Simulation summary

compound	system	functional	remark	peak cross-section of the O K-edge absorption (1st of 3 peaks) [Mb]	peak cross-section of the O K-edge absorption (2nd of 3 peaks) [Mb]	peak cross-section of the O K-edge absorption (3rd of 3 peaks) [Mb]
amorphous-phase InGaZnO$_4$	O atom (neighbours Zn at 1.91 Å (which has 4 O), Zn at 2.06 Å (5 O), In at 2.15 Å (5 O), In at 2.35 Å (6 O); 1.79 Å from the defect) at an O vacancy (charge +2; the missing O was bonded to 1 In, 1 Ga and 1 Zn; nearest metals In at 2.1 Å, Ga at 2.3 Å, Zn at 2.4 Å, In at 3.0 Å and In at 3.4 Å), 1 eV broadening, energy scale calibrated to ZnO's measured peak	r2SCAN with a full core hole	not checked against measurements; a learned potential made the glass	0.99	0.79	0.48